Calculations on the (11-20) facet of rhombohedral cesium hexafluoroaurate(V) in R-3, #148 (F termination above F and F) with r2SCAN meta-GGA yield an E_surf of 0.10 J m-2. Calculations on a (1 1 0)-oriented orthorhombic ordered Hg0.25Zn0.75Te surface in Pmn21, #31 (ZnTe termination above Te) with r2SCAN+rVV10 yield an E_surf of 0.38 J m-2. Calculations on the (010) surface of K2SrIn7 in Cmcm (ending in K2Sr over 2 In) with r2SCAN meta-GGA yield an E_surf of 0.43 J m-2. With r2SCAN meta-GGA, we obtain for a (11-22)-oriented hexagonal Sc5Ge3S surface in P63/mcm, #193 (Ge termination above 2 Sc) an E_surf of 1.17 J m-2.